DFT-HSE06 predicts that Be_Si in 4H-silicon carbide in #186 (4H polytype, charge -1, spin 1/2, on the hexagonal site of Si, about Cs symmetry, nucleus: C with 4 Si at 1.89 to 1.90 Å, 2.95 Å from the atom with the most spin, mean of 2 alike) has a smallest-magnitude principal component of the carbon-13 HFC tensor of 7.03 MHz, an intermediate-magnitude principal value of the ¹³C hyperfine tensor of 7.27 MHz, a largest-magnitude principal component of the carbon-13 HFC tensor of 23.7 MHz and a core-polarization contribution to the ¹³C isotropic hyperfine coupling constant of -5.91 MHz.